Within LAK on r²SCAN geometries, an O atom (bonded to 2 In and 2 Zn at 1.92 to 2.21 Å) in amorphous InGaZnO4 of low density (5.24 g/cm³) (defect-free, quenched sample 2) (remark: such values missed their lab check; a learned potential made the glass) is found to have a ¹⁷O NMR quadrupolar coupling parameter C_Q of -1.80 MHz.